DFT results

Compound, Symmetry, Case, expt., Theory, Remark, WF [eV]
3C-Ag, -, "(111)-oriented surface, thickness t = 12.0 Å", "work function = 4.53 eV (single crystal, (111) face, recommended from several methods)", DFT-LDA, -, 4.83
tetragonal LaC2, I4/mmm, "(001) surface, 13.1 Å film", -, PBE+D3, -, 3.95
intermetallic Ta2NbWMo2, Cmm2, "(010)-oriented surface, thickness t = 4.6 Å", -, GGA-PBEsol, -, 4.67
zirconium nitride Zr2N, P4_2/mnm, "(001)-oriented surface, thickness t = 4.9 Å", -, GGA-PBEsol, -, 3.43
PbSiCTe, -, "neutral Te on the Pb site in a sheet, 36 atoms/cell", -, GGA-PBEsol, doubtful, 3.47
silver cadmium antimonide AgCdSb, F-43m, "(110)-oriented surface, thickness t = 9.3 Å", -, GGA-PBE, -, 4.29
lutetium nickel phosphide LuNiP, F-43m, "(110)-oriented surface, thickness t = 6.1 Å", -, GGA-PBE, -, 3.52
C40 NbSi2, P6_222, "(0001)-oriented surface, thickness t = 11.0 Å", NbSi2 (P6222): work function = 4.19 eV (298 K), r2SCAN meta-GGA, -, 4.06